{"formula": "amorphous HfO2 with 6.7 F atoms/nm²", "case": "C atom (bonded to 3 H and Ga; C-Ga 1.94 Å) of intact adsorbed GaMe3, surface coverage 0.84 nm⁻²", "xc": "r2SCAN ΔSCF on r2SCAN+rVV10 geometries", "remark": "its lab check passed, but had no case like this; one small patch, and a learned potential made the glass; the surface is metastable, as it has a lower form", "BE(C 1s) relative to E_vac of the surface prior to adsorption (single-line experimental calibration) [eV]": 288.77}
{"formula": "gaseous GeOCl2", "case": "name: dichlorooxogermanium", "xc": "binary-encounter-Bethe (BEB) theory on G0W0 levels//ωB97X-D3(BJ)", "remark": "not checked against measurements", "electron-impact total ionization cross section (TICS) at 100 eV [Å²]": 10.6, "electron-impact total ionization cross section (TICS) at 200 eV [Å²]": 8.37, "electron-impact total ionization cross section (TICS) at 500 eV [Å²]": 4.88, "electron-impact total ionization cross section (TICS) at 1000 eV [Å²]": 2.94}
{"formula": "TiO2:La,P (rutile, 1 La_Ti + 1 P_Ti in 16 f.u.)", "case": "most stable of the configurations tested, unstressed, P1 space group", "xc": "r2SCAN+rVV10", "remark": "not checked against measurements; the rutile cell is partly reconstructed; the rutile cell can't hold a distortion that may lower it", "fractional contribution of oxygen to the valence band edge": 0.97, "Ti contribution to the conduction band minimum": 0.94, "O contribution to the conduction band minimum": 0.05}
{"formula": "dissociation of MoF5* into MoF4* and F* on the Si-terminated Mo3Si(110) surface precovered with 8.9 Si atoms/nm²", "case": "lateral cell area: 1.35 nm²", "xc": "RPBE//rev-vdW-DF2", "reaction barrier measured from the adsorbed reactant [eV]": 0.13, "apparent activation barrier, referenced to the gas-phase reactant [eV]": -0.63, "transition-state energy relative to that on the clean surface, both referenced to the gas phase [eV]": 0.73}
{"formula": "Si0.5Ge0.5(100)-(2×1), with one H on each dimer atom, then modified (H replaced by Cl: 4.9 per nm²)", "case": "recoil ejection of Cl from the surface, kick along the outward normal to the Cl atom, which has 1 Cl-Ge bond to the surface and is outermost, 1.22 nm² cell at 0 K, one trajectory after a recoil of 3.997 eV", "xc": "r2SCAN molecular dynamics", "ΔE_pot at 13.2 fs [eV]": 0.96, "ΔE_pot at 26.4 fs [eV]": 1.89, "ΔE_pot at 41.8 fs [eV]": 2.56, "ΔE_pot at 63.8 fs [eV]": 3.06, "ΔE_pot at 90.2 fs [eV]": 3.32}
{"formula": "ligand exchange between PtF6 and SiH3N(CH3)2 to give Pt(N(CH3)2)F5 and SiH3F in the gas phase", "xc": "PW6B95-D3(BJ)//ωB97X-D3(BJ)", "remark": "not checked against measurements; one step's saddle wasn't found in DFT; strong spin-orbit coupling is left out", "enthalpy of the transition state at 298 K relative to the separated reactants for step 2 of 2 on the triplet pathway [kJ mol⁻¹]": -224.1}
{"formula": "monoclinic HfO2(010) film contacted on both sides by W(110)", "case": "Hf atom (bonded to 5 O at 2.08 to 2.17 Å and 1 W at 3.18 Å; 4.3 Å from the defect's centre; 3.0 Å into the monoclinic HfO2(010) from the electrode's outer plane) at C on O's site (1.4 Å outside the electrode's outer plane) in a stack", "xc": "LAK ΔSCF on r2SCAN geometries", "remark": "atoms' shifts narrowly missed their lab check; one small model of the interface; atoms move off their sites; without the defect, a final state screened by an electron from the metal, up to 1 eV under the poorly screened one; a final state screened by an electron from the metal, up to 1 eV under the poorly screened one; the frozen core made Hf's shifts 21% too large in test molecules", "Hf 4f binding energy shift with respect to the same atom without the defect [eV]": -0.16}
{"formula": "hafnon (HfSiO4)", "case": "complex formed by La at the Hf position and antisite Si on the Hf sublattice, charge -2, spin 1/2, about C1 symmetry, nucleus: Si with 3 O at 1.71 to 1.77 Å, part of the defect and with the most spin", "xc": "r2SCAN on HSE06 geometries", "Voronoi spin population of the atom [electrons]": 0.623}
{"formula": "amorphous In-Ga-O with In:Ga = 1:2", "case": "O atom (of a hydroxyl; neighbours Ga at 1.85 Å (which has 4 O), In at 2.20 Å (6 O); H at 1.003 Å; 1.0 Å from the defect) at interstitial H (charge +1; as a hydroxyl; nearest metals Ga at 2.4 Å, Ga at 2.5 Å, In at 2.6 Å, Ga at 2.9 Å and In at 3.3 Å)", "xc": "HSE06 ΔSCF on r2SCAN geometries", "remark": "a learned potential made the glass; includes a lasting rearrangement of the glass; without the cell's charged background, about 0.2 eV higher per unit of positive charge", "O 1s XPS binding energy shift vs. the mean over O atoms in the defect-free film [eV]": 0.66}
{"formula": "w-AlN", "case": "complex formed by Ca at the Al position and H at an interstitial site, charge +1, spin 1/2, about C1 symmetry, nucleus: Al with 4 N at 1.86 to 1.90 Å, 1.9 Å from the atom with the most spin", "xc": "r2SCAN on HSE06 geometries", "²⁷Al quadrupolar coupling constant [MHz]": 5.84, "Voronoi spin population of the atom [electrons]": -0.005}
{"formula": "SiH2I2* → SiH2I* + I* on Br-precovered, Si-terminated NbSi2(10-12) (6.5 Br/nm²)", "case": "lateral cell area: 1.53 nm²", "xc": "optB88-vdW//rev-vdW-DF2", "remark": "not checked against measurements; the surface itself rearranges; the layer rearranges into a higher form than its reference, and a lower one may exist", "ΔE of reaction with adsorbates at infinite separation [eV]": 0.34}
{"formula": "Si(100)-(2×1):F with F–Si–Si–F dimers", "case": "C atom (bonded to 3 H and N; C-N 1.47 Å; one of 2 alike) of intact adsorbed Sn(NMe2)4, surface coverage 0.85 nm⁻²", "xc": "PBEsol ΔSCF on r2SCAN+rVV10 geometries", "remark": "its lab check passed, but had no case like this; at best metastable, as a reacted form is lower", "BE(C 1s) relative to E_vac of the surface prior to adsorption (single-line experimental calibration) [eV]": 291.56}